HfCo2Zn (Fm-3m) / DFT-r2SCAN / largest atomic moment 1.18 μB / magnetisation 0.00 T / size of the spin polarisation at Fermi level 0.0 % / lead of parallel spins over the best other order -68 meV per magnetic atom
CaYMn2O6 (#11) / DFT-r2SCAN / largest atomic moment 3.00 μB / magnetisation 0.76 T / size of the spin polarisation at Fermi level 100 % / lead of parallel spins over the best other order 17 meV per magnetic atom